Calculations on interstitial H at the Σ3 (112)[1-10] symmetric tilt grain boundary in CsCl-type NiAl (4.98 solute atoms per nm²) with LAK + Landauer transport (remark: the same calculation in r2SCAN missed its lab check on pure metals' clean boundaries) yield a solute contribution to the specific grain boundary resistance of 0.057 fΩ m², an area-normalized resistance of 0.363 fΩ m², a mean probability of electron backscattering at the interface of 27.5 % and a ballistic Landauer conductance per unit area of 0.7579 ×10¹⁵ S/m².
With LAK + Landauer transport, we obtain for P at the Σ5 (310)[001] symmetric tilt grain boundary in bcc Mo (interstitial, 6.37 solute atoms per nm²) (remark: the same calculation in r2SCAN missed its lab check on pure metals' clean boundaries; the solute changed the boundary's structure; may not be converged) a solute contribution to the specific grain boundary resistance of 0.575 fΩ m², an area-normalized resistance of 1.28 fΩ m², a mean probability of electron backscattering at the interface of 60.3 % and a ballistic Landauer conductance per unit area of 0.4713 ×10¹⁵ S/m².
Calculations on Sc substituting for Al at the Σ11 (113)[1-10] symmetric tilt grain boundary in L12 Al3Sc (0.9 solute atoms per nm²) with LAK + Landauer transport (remark: the same calculation in r2SCAN missed its lab check on pure metals' clean boundaries; may not be converged) yield a solute contribution to the specific grain boundary resistance of -0.15 fΩ m², an area-normalized resistance of 1.63 fΩ m², a mean probability of electron backscattering at the interface of 48.2 % and a ballistic Landauer conductance per unit area of 0.2958 ×10¹⁵ S/m².
Calculations on the O interstitial at the (2 3̄ 5)/(1̄ 0 1̄) asymmetric GB (104°) of NiSi (MnP structure) (site ranked 19 of 156 from the most stable by a learned potential, 0.79 solute atoms per nm²) with r2SCAN + Landauer transport (remark: this method missed its lab check on pure metals' clean boundaries; may depend on the cell's size; may not be converged) yield a solute contribution to the specific grain boundary resistance of 0.11 fΩ m², an area-normalized resistance of 2.05 fΩ m², a mean reflection coefficient for electrons arriving from the (2 3̄ 5) grain of 53.4 %, a mean reflection coefficient for electrons arriving from the (1̄ 0 1̄) grain of 56.8 % and a ballistic Landauer conductance per unit area of 0.2693 ×10¹⁵ S/m².
With PBEsol + Landauer transport, we obtain for oxygen at a Σ7 (321)[1̄11] symmetrical tilt grain boundary in face-centered cubic copper (interstitial, 4.18 solute atoms per nm²) (remark: the same calculation in r2SCAN missed its lab check on pure metals' clean boundaries; the solute changed the boundary's structure; may not be converged) a solute contribution to the specific grain boundary resistance of 0.505 fΩ m², an area-normalized resistance of 0.660 fΩ m², a mean probability of electron backscattering at the interface of 43.0 % and a ballistic Landauer conductance per unit area of 0.6521 ×10¹⁵ S/m².
With LAK + Landauer transport, we obtain for P at the Σ9 (221)[1-10] symmetric tilt grain boundary in fcc Rh (interstitial, 1.15 solute atoms per nm²) (remark: the same calculation in r2SCAN missed its lab check on pure metals' clean boundaries; may not be converged) a solute contribution to the specific grain boundary resistance of 0.031 fΩ m², an area-normalized resistance of 0.427 fΩ m², a mean probability of electron backscattering at the interface of 49.3 % and a ballistic Landauer conductance per unit area of 1.153 ×10¹⁵ S/m².
Calculations on P occupying Ti sites at the (011) twin plane in C54 TiSi₂ (0.88 solute atoms per nm², with a the shortest axis and c the longest) with LAK + Landauer transport (remark: the same calculation in r2SCAN missed its lab check on pure metals' clean boundaries; may not be converged) yield a solute contribution to the specific grain boundary resistance of 0.315 fΩ m², an area-normalized resistance of 1.13 fΩ m², a mean probability of electron backscattering at the interface of 41.0 % and a ballistic Landauer conductance per unit area of 0.3631 ×10¹⁵ S/m².
Calculations on F at the (11-21)[1-100] symmetric tilt grain boundary in hcp Ru (substituting for Ru, 4.77 solute atoms per nm²) with r2SCAN + Landauer transport (remark: this method missed its lab check on pure metals' clean boundaries; the solute changed the boundary's structure) yield a solute contribution to the specific grain boundary resistance of 0.379 fΩ m², an area-normalized resistance of 0.775 fΩ m², a mean probability of electron backscattering at the interface of 54.9 % and a ballistic Landauer conductance per unit area of 0.7088 ×10¹⁵ S/m².
Calculations on RuAl (CsCl-type) Σ7(321)[1̄11] STGB with Al substituted for Ru (3.0 solute atoms per nm²) with LAK + Landauer transport (remark: the same calculation in r2SCAN missed its lab check on pure metals' clean boundaries; may not be converged) yield a solute contribution to the specific grain boundary resistance of 0.39 fΩ m², an area-normalized resistance of 1.57 fΩ m², a mean probability of electron backscattering at the interface of 68.1 % and a ballistic Landauer conductance per unit area of 0.4346 ×10¹⁵ S/m².
Calculations on Ti at the Σ5 (210)[001] symmetric tilt grain boundary in fcc Ir (substituting for Ir, 6.05 solute atoms per nm²) with PBEsol+SOC + Landauer transport (remark: the same calculation in r2SCAN missed its lab check on pure metals' clean boundaries; may not be converged) yield a solute contribution to the specific grain boundary resistance of 0.688 fΩ m², an area-normalized resistance of 1.18 fΩ m², a mean probability of electron backscattering at the interface of 69.8 % and a ballistic Landauer conductance per unit area of 0.5899 ×10¹⁵ S/m².
Calculations on the Co-doped Σ9 (114)[11̄0] symmetric tilt grain boundary in bcc W (substituting for W, 4.69 solute atoms per nm²) with r2SCAN + Landauer transport (remark: this method missed its lab check on pure metals' clean boundaries; what a magnetic solute adds depends strongly on the functional; the functionals differ on the solute's moment; may not be converged) yield a solute contribution to the specific grain boundary resistance of 0.23 fΩ m², an area-normalized resistance of 1.56 fΩ m², a mean probability of electron backscattering at the interface of 57.5 % and a ballistic Landauer conductance per unit area of 0.3694 ×10¹⁵ S/m².
With LAK + Landauer transport, we obtain for the asymmetric Σ17 (1 5̄ 5)/(7̄ 1̄ 1) boundary between fluorite CoSi₂ grains misoriented by 61.9° with carbon in interstitial boundary sites (site ranked 14 of 107 from the most stable by a learned potential, 0.99 solute atoms per nm²) (remark: the same calculation in r2SCAN missed its lab check on pure metals' clean boundaries; may not be converged) a solute contribution to the specific grain boundary resistance of -0.2 fΩ m², an area-normalized resistance of 2.89 fΩ m², a mean reflection coefficient for electrons arriving from the (1 5̄ 5) grain of 69.7 %, a mean reflection coefficient for electrons arriving from the (7̄ 1̄ 1) grain of 69.3 % and a ballistic Landauer conductance per unit area of 0.2409 ×10¹⁵ S/m².
Calculations on Cl substituting for Al at the (101)[010] symmetric tilt grain boundary in θ-CuAl2 (1.08 solute atoms per nm²) with PBEsol + Landauer transport (remark: the same calculation in r2SCAN missed its lab check on pure metals' clean boundaries; a lower structure of the clean boundary exists; may not be converged) yield a solute contribution to the specific grain boundary resistance of 0.067 fΩ m², an area-normalized resistance of 0.704 fΩ m², a mean probability of electron backscattering at the interface of 41.6 % and a ballistic Landauer conductance per unit area of 0.5908 ×10¹⁵ S/m².